Simulation summary

Formula, Symmetry, Case, Functional, Calculated energy gap [eV], measured
CdGa₂S₄ (cadmium thiogallate), "P-42m, no. 111", -, mBJ+SOC, 3.02, "CdGa2S4 (I-4): band gap 3.44 eV (298 K, direct; nature of gap disputed, absorption)"
Cs₂AgAuTe₂, "P-6m2, no. 187", uniaxially strained by +1% along [0001], r2SCAN50, 2.65, -
BaSrMgAs2, Cmc21, -, HSE06, 1.55, -
HP3-silicon disulfide, -, +1.6% biaxial (001) strain at constant perpendicular cell length, PBE0-1/3, 5.71, -